- aqueous [VO2(C4H4O6)(H2O)]⁻, distorted trigonal bipyramidal, singlet, ligand bound by 1 alcohol O and 1 carboxyl O, protonated at alcohol O and carboxyl O; ligand, in any protonation state: L-tartrate: ωB97M-V/SMD//B3LYP-D4 with no outer waters HOMO energy -9.928 eV, LUMO energy (may be a diffuse state) 0.103 eV, continuum solvation energy -312.9 kJ/mol, dipole moment (about the center of mass) 11.54 D
- [Ru(C2H3N3)(H2O)5]³⁺ dissolved in water, octahedral, doublet, ligand bound by 1 ring N, protonated at ring N; ligand, in any protonation state: 1,2,4-triazole: ωB97M-V/SMD//B3LYP-D4 with no outer waters HOMO energy -10.368 eV, LUMO energy (may be a diffuse state) -1.787 eV, continuum solvation energy -1799.4 kJ/mol, dipole moment (about the center of mass) 4.36 D
- [Sb(OH)2(H2O)2]⁺(aq), seesaw, S = 0: ωB97M-V/SMD//B3LYP-D4 with no outer waters HOMO energy -10.579 eV, LUMO energy (may be a diffuse state) 0.664 eV, continuum solvation energy -344.0 kJ/mol, dipole moment (about the center of mass) 2.97 D
- [Zr(OH)3(H2O)3]⁺(aq), distorted coordination octahedron, total spin 0: ωB97M-V/SMD//B3LYP-D4 with no outer waters HOMO energy -11.083 eV, LUMO energy (may be a diffuse state) 0.420 eV, continuum solvation energy -427.2 kJ/mol, dipole moment (about the center of mass) 17.34 D
- aqueous [Zr(O2)(H2O)6]²⁺, distorted dodecahedral, singlet, ligand bound by 2 O; ligand, in any protonation state: peroxide: ωB97M-V/SMD//B3LYP-D4 with no outer waters HOMO energy -9.426 eV, LUMO energy (may be a diffuse state) 0.350 eV, continuum solvation energy -1057.8 kJ/mol, dipole moment (about the center of mass) 18.94 D
- aqueous-phase [Co(C3H4N2)(H2O)5]2+, octahedral, quartet, ligand bound by 1 ring N, protonated at ring N; ligand, in any protonation state: imidazole: ωB97M-V/SMD//B3LYP-D4 with no outer waters HOMO energy -9.318 eV, LUMO energy (may be a diffuse state) 0.404 eV, continuum solvation energy -842.6 kJ/mol, dipole moment (about the center of mass) 9.57 D
- aqueous-phase [Ni(NH3)(H2O)5]2+, triplet state, octahedral geometry: ωB97M-V/SMD//B3LYP-D4 with no outer waters HOMO energy -10.551 eV, LUMO energy (may be a diffuse state) 0.406 eV, continuum solvation energy -894.4 kJ/mol, dipole moment (about the center of mass) 5.59 D
- [YCl2(OH)(H2O)4]⁰(aq), spin singlet, pentagonal-bipyramidal coordination: ωB97M-V/SMD//B3LYP-D4 with no outer waters HOMO energy -9.945 eV, LUMO energy (may be a diffuse state) 0.458 eV, continuum solvation energy -167.7 kJ/mol, dipole moment 9.17 D
- aqueous-phase [Fe(C4H5NO2)(OH)(H2O)4]2+, octahedral, sextet, ligand bound by 1 carbonyl O, protonated at amide N; ligand, in any protonation state: succinimidate: ωB97M-V/SMD//B3LYP-D4 with no outer waters HOMO energy -10.787 eV, LUMO energy (may be a diffuse state) -1.666 eV, continuum solvation energy -889.7 kJ/mol, dipole moment (about the center of mass) 19.33 D
- aqueous [Al(C6H5O7)(OH)(H2O)2]⁻, octahedral, singlet, ligand bound by 1 alcohol OH and 2 carboxyl O, protonated at coordinated alcohol O; ligand, in any protonation state: citrate: ωB97M-V/SMD//B3LYP-D4 with no outer waters HOMO energy -9.785 eV, LUMO energy (may be a diffuse state) 0.651 eV, continuum solvation energy -358.4 kJ/mol, dipole moment (about the center of mass) 12.29 D
- aqueous [CrCl(OH)(H2O)4]⁺, octahedral, quartet: ωB97M-V/SMD//B3LYP-D4 with no outer waters HOMO energy -10.113 eV, LUMO energy (may be a diffuse state) 0.069 eV, continuum solvation energy -397.2 kJ/mol, dipole moment (about the center of mass) 14.62 D
- [Ag(C6H5N3)(H2O)3]⁺(aq), roughly tetrahedral, singlet, ligand bound by 1 ring N, protonated at ring N; ligand, in any protonation state: benzotriazole: ωB97M-V/SMD//B3LYP-D4 with no outer waters (remark: a structure keeps a stray imaginary mode) HOMO energy -9.238 eV, LUMO energy (may be a diffuse state) 0.199 eV, continuum solvation energy -263.2 kJ/mol, dipole moment (about the center of mass) 6.47 D
- aqueous [ZnCl3(H2O)]⁻, tetrahedral, singlet: ωB97M-V/SMD//B3LYP-D4 with no outer waters HOMO energy -9.898 eV, LUMO energy (may be a diffuse state) 0.844 eV, continuum solvation energy -248.6 kJ/mol, dipole moment (about the center of mass) 7.91 D
- [Sr(C2H4O7P2)(H2O)5]²⁻ in aqueous solution, distorted square antiprismatic, singlet, ligand bound by 1 alcohol OH and 2 phosphoryl O, protonated at coordinated alcohol O; ligand, in any protonation state: 1-hydroxyethane-1,1-diphosphonate: ωB97M-V/SMD//B3LYP-D4 with no outer waters HOMO energy -8.845 eV, LUMO energy (may be a diffuse state) 0.520 eV, continuum solvation energy -1210.9 kJ/mol, dipole moment (about the center of mass) 40.17 D
- [VOCl2(OH)(H2O)2]⁰(aq), distorted coordination octahedron, total spin 0: ωB97M-V/SMD//B3LYP-D4 with no outer waters HOMO energy -10.650 eV, LUMO energy (may be a diffuse state) -1.470 eV, continuum solvation energy -95.0 kJ/mol, dipole moment 10.08 D
- aqueous [Hg(SO4)(H2O)5], octahedral, singlet, ligand bound by 1 sulfuryl O; ligand, in any protonation state: sulfate: ωB97M-V/SMD//B3LYP-D4 with no outer waters HOMO energy -9.899 eV, LUMO energy (may be a diffuse state) -0.151 eV, continuum solvation energy -321.3 kJ/mol, dipole moment 24.57 D
- [As(OH)3]⁰(aq), trigonal pyramidal, S = 0: ωB97M-V/SMD//B3LYP-D4 with no outer waters HOMO energy -9.867 eV, LUMO energy (may be a diffuse state) 1.275 eV, continuum solvation energy -93.2 kJ/mol, dipole moment 6.51 D
- [In(SO4)(H2O)5]⁺(aq), octahedral, singlet, ligand bound by 1 sulfuryl O; ligand, in any protonation state: sulfate: ωB97M-V/SMD//B3LYP-D4 with no outer waters HOMO energy -10.238 eV, LUMO energy (may be a diffuse state) -0.027 eV, continuum solvation energy -640.6 kJ/mol, dipole moment (about the center of mass) 31.55 D
- [Cu(NO2)(H2O)3]⁰(aq), roughly tetrahedral, singlet, ligand bound by 1 N; ligand, in any protonation state: nitrite: ωB97M-V/SMD//B3LYP-D4 with no outer waters HOMO energy -8.665 eV, LUMO energy (may be a diffuse state) 0.618 eV, continuum solvation energy -145.9 kJ/mol, dipole moment 13.25 D
- [Sn(SO4)(H2O)3]⁰(aq), distorted seesaw, singlet, ligand bound by 1 sulfuryl O; ligand, in any protonation state: sulfate: ωB97M-V/SMD//B3LYP-D4 with no outer waters HOMO energy -10.157 eV, LUMO energy (may be a diffuse state) 0.493 eV, continuum solvation energy -224.9 kJ/mol, dipole moment 19.37 D
- aqueous-phase [Zn(CH5N)(H2O)5]2+, octahedral, singlet, ligand bound by 1 amine N; ligand, in any protonation state: methylamine: ωB97M-V/SMD//B3LYP-D4 with no outer waters HOMO energy -10.765 eV, LUMO energy (may be a diffuse state) 0.383 eV, continuum solvation energy -872.7 kJ/mol, dipole moment (about the center of mass) 4.84 D
- aqueous [BiF(H2O)7]²⁺, dodecahedral, singlet: ωB97M-V/SMD//B3LYP-D4 with no outer waters HOMO energy -10.830 eV, LUMO energy (may be a diffuse state) 0.456 eV, continuum solvation energy -945.9 kJ/mol, dipole moment (about the center of mass) 6.55 D
- monoanion [VO2F2]⁻ in water solution, tetrahedrally coordinated, S = 0 state: ωB97M-V/SMD//B3LYP-D4 with no outer waters HOMO energy -10.584 eV, LUMO energy (may be a diffuse state) 0.366 eV, continuum solvation energy -233.5 kJ/mol, dipole moment (about the center of mass) 1.93 D
- monoanion [Sn(HO2)(OH)4(H2O)]⁻ in water solution, octahedral, singlet, ligand bound by 1 O, protonated at O; ligand, in any protonation state: peroxide: ωB97M-V/SMD//B3LYP-D4 with no outer waters HOMO energy -9.322 eV, LUMO energy (may be a diffuse state) 0.456 eV, continuum solvation energy -318.5 kJ/mol, dipole moment (about the center of mass) 5.14 D
- aqueous-phase [Mg(NH3)(H2O)5]2+, octahedral coordination, spin singlet: ωB97M-V/SMD//B3LYP-D4 with no outer waters HOMO energy -11.855 eV, LUMO energy (may be a diffuse state) 0.370 eV, continuum solvation energy -863.5 kJ/mol, dipole moment (about the center of mass) 3.34 D
- aqueous-phase [Co(C2H3N3)2(H2O)4]2+, octahedral, quartet, ligand bound by 2 ring N, protonated at ring N ×2; ligand, in any protonation state: 1,2,4-triazole: ωB97M-V/SMD//B3LYP-D4 with no outer waters HOMO energy -10.289 eV, LUMO energy (may be a diffuse state) 0.496 eV, continuum solvation energy -789.4 kJ/mol, dipole moment (about the center of mass) 10.80 D
- aqueous [PO4]³⁻, tetrahedral, singlet: ωB97M-V/SMD//B3LYP-D4 with no outer waters HOMO energy -8.245 eV, LUMO energy (may be a diffuse state) 1.327 eV, continuum solvation energy -2167.7 kJ/mol, dipole moment (about the center of mass) 0.00 D
- monoanion [Rh(OH)4(H2O)2]⁻ in water solution, octahedral coordination, spin singlet: ωB97M-V/SMD//B3LYP-D4 with no outer waters HOMO energy -8.604 eV, LUMO energy (may be a diffuse state) 0.727 eV, continuum solvation energy -383.1 kJ/mol, dipole moment (about the center of mass) 5.99 D
- aqueous [Cu(CH2N5)2(H2O)3], square pyramidal, doublet, ligand bound by 2 ring N; ligand, in any protonation state: 5-aminotetrazolate: ωB97M-V/SMD//B3LYP-D4 with no outer waters HOMO energy -9.235 eV, LUMO energy (may be a diffuse state) -0.689 eV, continuum solvation energy -204.0 kJ/mol, dipole moment 14.81 D
- [WO2Cl2(H2O)2]⁰(aq), distorted coordination octahedron, total spin 0: ωB97M-V/SMD//B3LYP-D4 with no outer waters HOMO energy -10.863 eV, LUMO energy (may be a diffuse state) -0.390 eV, continuum solvation energy -128.9 kJ/mol, dipole moment 12.35 D
- [Cd(C2O4)(H2O)4]⁰(aq), octahedral, singlet, ligand bound by 2 carboxyl O; ligand, in any protonation state: oxalate: ωB97M-V/SMD//B3LYP-D4 with no outer waters HOMO energy -9.617 eV, LUMO energy (may be a diffuse state) 0.412 eV, continuum solvation energy -345.0 kJ/mol, dipole moment 26.51 D
- monoanion [VOF2(OH)(H2O)]⁻ in water solution, distorted trigonal bipyramidal, doublet: ωB97M-V/SMD//B3LYP-D4 with no outer waters HOMO energy -9.043 eV, LUMO energy (may be a diffuse state) 0.813 eV, continuum solvation energy -313.0 kJ/mol, dipole moment (about the center of mass) 7.79 D